Calculated properties

Task: estimate the r²SCAN result for the rubidium silver oxide RbAgO (I4/mmm, no. 139).
Answer: Rb-projected mean phonon frequency 84 cm^-1, Ag-projected mean phonon frequency 115 cm^-1 and O-projected mean phonon frequency 363 cm^-1

Q: What does r²SCAN+rVV10 give for Hg4SeS3 (Pmn21)?
A: The mean vibrational frequency is 135 cm^-1, the Debye temperature θD from the average phonon frequency is 259 K, the widest gap in the phonon density of states is 43 cm^-1, the vibrational zero-point energy is 25.1 meV/atom and the cV(298 K) is 0.194 J g⁻¹ K⁻¹.

Task: estimate the r²SCAN result for the lithium thallium fluoride LiTl3F6 (Fm-3m, no. 225).
Answer: Li-projected mean phonon frequency 278 cm^-1, Tl-projected mean phonon frequency 68 cm^-1 and F-projected mean phonon frequency 210 cm^-1

Task: estimate the r²SCAN result for Mg3HgO4 (Cmmm).
Answer: Mg-projected mean phonon frequency 292 cm^-1, Hg-projected mean phonon frequency 101 cm^-1 and O-projected mean phonon frequency 370 cm^-1

Task: estimate the r²SCAN result for Pb3TiO5 (P21).
Answer: Pb-projected mean phonon frequency 83 cm^-1, Ti-projected mean phonon frequency 371 cm^-1 and O-projected mean phonon frequency 361 cm^-1

Q: What does r²SCAN give for the copper platinum rhodium sulfide CuPtRhS4 (Imma, no. 74)?
A: The Cu-projected mean phonon frequency is 125 cm^-1, the Pt-projected mean phonon frequency is 153 cm^-1, the Rh-projected mean phonon frequency is 204 cm^-1 and the S-projected mean phonon frequency is 311 cm^-1.

Q: What does r²SCAN give for FO12Se4Y3 (P6_3, no. 173)?
A: The Y-projected mean phonon frequency is 182 cm^-1, the Se-projected mean phonon frequency is 263 cm^-1, the O-projected mean phonon frequency is 425 cm^-1 and the F-projected mean phonon frequency is 294 cm^-1.

Q: What does r²SCAN give for rosiaite-type strontium metaantimonate?
A: The Sr-projected mean phonon frequency is 127 cm^-1, the Sb-projected mean phonon frequency is 240 cm^-1 and the O-projected mean phonon frequency is 465 cm^-1.